{"formula": "FeLi4Ni3O16P4", "sg": "Pm", "case": "start: r²SCAN+U", "xc": "spin-polarised G0W0 from r2SCAN+U", "lowest empty d level relative to the conduction band minimum (G0W0 on top of r²SCAN+U) [eV]": 0.00}